Computed values

- van der Waals stack of two identically oriented H-WTe₂ monolayers arranged as AbA BcB, sites lettered from the bottom, anions in capitals: r2SCAN+rVV10 (remark: not checked against measurements) K-point valence band edge referenced to the upper vacuum level -4.880 eV, VBM weight on layer 1 from the bottom 1 %, VBM weight on layer 2 from the bottom 99 %, conduction band minimum at K relative to the top vacuum level -3.759 eV, share of the CBM partial charge density in layer 1 from the bottom 100 %, share of the CBM partial charge density in layer 2 from the bottom 0.00 %
- interstitial H near the interface of SiO2 on relaxed Si0.75Ge0.25(001), 8.6 Å into the Si0.75Ge0.25 from interface 1, bonded to 2 Si at charge +1, bonded to 1 Si at charge -1, Fermi level at the VBM of Si0.75Ge0.25, against H2 molecules: HSE06 hybrid DFT (remark: one site in one model; not checked against measurements) formation energy, charge state +1 1.00 eV, formation energy, charge state 0 1.75 eV